Computed values

At the r2SCAN+rVV10 level, the reaction O-H* + AlMe3 → O-AlMe2* + CH4 (AlMe3 = trimethylaluminium) on amorphous Al2O3 with 7.2 OH per nm² (1.11 nm² cell) (remark: one patch of a glass that a learned potential made; the slab has a lower form) shows a q$_{B}$(reacting O, TS) from Bader charge analysis of -1.57 e, a q$_{B}$(reacting H, TS) from Bader charge analysis of 0.46 e, a q$_{B}$(reacting Al, TS) from Bader charge analysis of 2.44 e and a q$_{B}$(reacting C, TS) from Bader charge analysis of -0.64 e.
According to r2SCAN+rVV10, the reaction O-[C3H9Si]* + MoCl5 → O-MoCl4* + [C3H9Si]Cl at a full inhibitor layer of (dimethylamino)trimethylsilane (bound by SiMe3(NMe2) + H* → SiC3H9* + C2H7N; 0.7 per nm²) on SiOCH, modeled as methylated amorphous SiO$_{2}$ with 2.8 Si-CH$_{3}$ and 1.4 OH per nm² (slab cell with a surface area of 1.45 nm²) (remark: one patch of a glass that a learned potential made; the slab may have a lower form) has a q$_{B}$(reacting O, TS) from Bader charge analysis of -1.49 e, a q$_{B}$(reacting Si, TS) from Bader charge analysis of 2.85 e, a q$_{B}$(reacting Mo, TS) from Bader charge analysis of 2.19 e and a q$_{B}$(reacting Cl, TS) from Bader charge analysis of -0.56 e.
At the r2SCAN+rVV10 level, the reaction O-[C6H11]* + MoCl5 → O-MoCl4* + [C6H11]Cl at a full inhibitor layer of 3-hexyne (bound by hexyne + H* → C6H11*; 2.7 per nm²), less one molecule per cell, on amorphous TiO$_{2}$ with 4.1 OH per 100 Å² of surface (slab cell with a surface area of 1.46 nm²) (remark: an unconfirmed saddle; one patch of a glass that a learned potential made) shows a q$_{B}$(reacting O, TS) from Bader charge analysis of -1.00 e, a q$_{B}$(reacting C, TS) from Bader charge analysis of 0.18 e, a q$_{B}$(reacting Mo, TS) from Bader charge analysis of 2.08 e and a q$_{B}$(reacting Cl, TS) from Bader charge analysis of -0.14 e.
According to r2SCAN+rVV10, the reaction O-H* + HfCp2Me2 → O-Hf(C5H5)2Me* + CH4 (HfCp2Me2 = bis(cyclopentadienyl)dimethylhafnium) at a full inhibitor layer of trimethoxy(propyl)silane (bound by Si(nPr)(OMe)3 + H* → SiC5H13O2* + CH4O; 2.5 per nm²), less one molecule per cell, on amorphous HfO$_{2}$ with 6.7 OH per 100 Å² of surface (slab cell with a surface area of 1.19 nm²) (remark: one patch of a glass that a learned potential made) has a q$_{B}$(reacting O, TS) from Bader charge analysis of -1.30 e, a q$_{B}$(reacting H, TS) from Bader charge analysis of 0.51 e, a q$_{B}$(reacting Hf, TS) from Bader charge analysis of 2.25 e and a q$_{B}$(reacting C, TS) from Bader charge analysis of -0.43 e.
At the r2SCAN+rVV10 level, the reaction Ru(tmm)(CO)3 → Ru(tmm)(CO)2* + CO (Ru(tmm)(CO)3 = tricarbonyl(trimethylenemethane)ruthenium) at a full inhibitor layer of bis(dimethylamino)dimethylsilane (bound by SiMe2(NMe2)2 + H* → SiC4H12N* + C2H7N; 3.1 per nm²), less one molecule per cell, on amorphous Ta$_{2}$O$_{5}$ with 4.7 OH per 100 Å² of surface (slab cell with a surface area of 1.27 nm²) (remark: one patch of a glass that a learned potential made; other bonds change too; the slab has a lower form) shows a q$_{B}$(reacting O, TS) from Bader charge analysis of -1.20 e, a q$_{B}$(reacting Ru, TS) from Bader charge analysis of 0.85 e and a q$_{B}$(reacting C, TS) from Bader charge analysis of 1.16 e.
At the r2SCAN+rVV10 level, the reaction BuPO3H2 → O2P(OH)Bu* + H* (by O-H scission, on the surface's metal atoms; BuPO3H2 = butylphosphonic acid) on bare cubic TaN(100), distorted (slab cell with a surface area of 1.54 nm²) (remark: a structure isn't fully relaxed; the ideal slab's distortion is peculiar to this cell) shows a q$_{B}$(reacting O, TS) from Bader charge analysis of -1.43 e and a q$_{B}$(reacting H, TS) from Bader charge analysis of 0.28 e.